Simulation summary

## trigonal gallium antimonate in P3$_1$21
MACE-MPA-0 (machine-learned potential) results
remark: without LO-TO splitting
highest zone-center phonon frequency: 793 cm⁻¹